We ran PBEsol + Kubo-Greenwood on randomly placed Rh atoms on Co sites in CoSi2 (Fm-3m) (12.1 per 100 lattice sites, or 36% of the Co sites, atoms at rest, averaged over directions) and found that its residual resistivity ρ_0 is 36.6 micro-ohm cm and its ρ_res/c (c = defect concentration) is 3.0 μΩ cm per % of sites. When randomly distributed Sn_Rh substitutional defects in Rh (Fm-3m, No. 225) (mean over directions with stationary atoms, 5.8 defects for every 100 sites of the host lattice) is calculated with LDA + Kubo-Greenwood on PBEsol geometries, the residual resistivity ρ_0 is 21.0 micro-ohm cm and the ρ_res/c (c = defect concentration) is 3.6 μΩ cm per % of sites.